Within ωB97M-V/SMD//B3LYP-D4 with no outer waters, [Ag(C2H8N2)(OH)] (solvent: water) (distorted T-shaped, singlet, ligand bound by 2 amine N; ligand, in any protonation state: ethylenediamine) is found to have an IAO net charge q(Ag) of 0.63 e, an intrinsic atomic orbital charge on the ethylenediamine ligand of 0.19 e, a net charge of the coordinated OH group in the intrinsic atomic orbital basis of -0.82 e and a maximum hydrogen IAO charge of 0.362 e.